According to r2SCAN + spin-orbit coupling, rhombohedral sodium hexachloroplumbate(IV) (R-3, no. 148) has a valence spin splitting of 0.00 meV, a valence spin splitting coefficient α of 0.00 eV Å, a conduction spin splitting of 0.00 meV and a conduction spin splitting coefficient α of 0.00 eV Å. At the r2SCAN+U+rVV10 level, orthorhombic Br5Tl2V (Cmcm, no. 63) shows a distance to the next valence band of its spin of 0.00 eV. At the r2SCAN+rVV10 level, BaY2Te4 (Pnma) shows a field gradient Vzz (Ba) of 1.04 ×10²¹ V/m², a field gradient's asymmetry (Ba) of 0.54, a quadrupole coupling size (Ba) of 5.95 MHz and a highest NQR line (Ba) of 3.12 MHz. According to r2SCAN+rVV10, rhombohedral Al2SeTh2 (R-3m, no. 166) has a formation energy of -0.99 eV/atom. According to r²SCAN, BaRh2In2 (C2/m) has an elastic constant (C46) of 9.7 GPa. According to r²SCAN, monoclinic As4Hf2Pd4Ti (Pm, no. 6) has a states at the Fermi level per eV per atom of its element (Hf 5d) of 0.17, a states at the Fermi level per eV per atom of its element (Ti 3d) of 0.40, a states at the Fermi level per eV per atom of its element (Pd 4d) of 0.074, a states at the Fermi level per eV per atom of its element (As 4s) of 0.005 and a states at the Fermi level per eV per atom of its element (As 4p) of 0.073. At the r2SCAN+rVV10 level, hexagonal Bi2In6Pd (P-62m, no. 189) shows a mean Bader basin volume (Pd) of 21.4 Å³, a mean Bader basin volume (In) of 24.6 Å³ and a mean Bader basin volume (Bi) of 32.7 Å³. According to r²SCAN, tetragonal AgMnPSr (P4/nmm, no. 129) has a formation energy of -0.68 eV/atom.